Q: What does r²SCAN give for a Zn atom (bonded to 3 O; 3.69 Å from the defect) at interstitial H (charge -1; as a hydroxyl; nearest metals Ga at 2.3 Å, Zn at 2.4 Å, In at 2.6 Å, Zn at 2.9 Å and In at 3.0 Å) in amorphous InGaZnO4 of low density (4.75 g/cm³) (remark: not checked against measurements; a learned potential made the glass; metals trap two of the electrons, and in HSE06 such forms are almost never as stable as charge +1; without the cell's charged background, about 0.2 eV higher per unit of positive charge; with the core hole its sign may differ)?
A: The initial-state Zn 1s binding-energy shift (relative to its element's mean in the defect-free film) is 0.52 eV and the initial-state Zn 1s binding-energy shift (relative to the same atom without the defect) is -0.04 eV.

Q: What does transition-state theory on HSE06-D3(BJ)//r2SCAN+rVV10 give for the reaction O-[C4H12NSi]* + Ta(NMe2)5 → O-Ta(NMe2)4* + [C4H12NSi]NMe2 (Ta(NMe2)5 = pentakis(dimethylamido)tantalum) at a full inhibitor layer of bis(dimethylamino)dimethylsilane (bound by SiMe2(NMe2)2 + H* → SiC4H12N* + C2H7N; 2.1 per nm²) on amorphous SiO2 film surface with an areal OH density of 4.1/nm² (1.45 nm² supercell, gas pressure 10 Pa) (remark: not checked against measurements; a higher saddle may lie on the way; an unconfirmed saddle; one patch of a glass that a learned potential made; the slab has a lower form; with estimated vibrations)?
A: The log10 of the rate constant of the reaction from the adsorbed state in s⁻¹ (250 °C) is -25.2.